First-principles data

Cr2B (dichromium boride) (No. 140), (001) biaxial strain, ε = -1%
functional: DFT-HSE06
density of electronic states g(E) within roughly 0.2 eV on either side of the Fermi level: 0.381 states/eV per atom
energy relative to the unstrained structure: 3.681 meV atom⁻¹
average of the two in-plane principal stresses (tension taken as positive): -6.318 GPa

Ta2Co (I4/mcm)
functional: WC
remark: doubtful: the average over energy may be far from the value at the Fermi level itself, and can even change the other way
density of electronic states g(E) within roughly 0.2 eV on either side of the Fermi level: 0.858 states/eV per atom